Cd2BeTe3 (Cmc21), (110) surface by r2SCAN -> ionization potential (IP) 5.70 eV
Y3CoO6 (Cmc2_1), (110) surface by r2SCAN -> ionization potential (IP) 4.32 eV
Sr2FeTaO6 (P2_1/c), (001) surface by r2SCAN -> ionization potential (IP) 3.99 eV
CuCdGaS3 (Cm), (010) surface by r2SCAN -> ionization potential (IP) 5.36 eV
InAlSb2 (P-4m2), (112) surface by r2SCAN -> ionization potential (IP) 4.93 eV
MgAl2SiN4 (I-42m), (102) surface by r²SCAN+rVV10 -> ionization potential (IP) 5.21 eV
Bi2MgMnO6 (P2_1/c), (11-1) surface by r2SCAN -> ionization potential (IP) 5.11 eV
X2-LSO (C2/c), (10-1) surface by r2SCAN -> ionization potential (IP) 7.12 eV